Compound, Space group, System, Functional, Calculated energy band gap [eV]
HfGeO4, Cmmm, "(100) surface, 9.7 Å film", vdW-DF2, 0.56